Q: What does r²SCAN+D4 give for γ-CuBr (space group F-43m)?
A: The theoretical smallest direct gap is 0.93 eV.
When CuBr (F-43m) is measured, the band gap is 2.94 eV (298 K).

Q: What does HSE06 hybrid DFT give for B2 I1 Li1 N2 (space group Imm2)?
A: The theoretical smallest direct gap is 5.41 eV.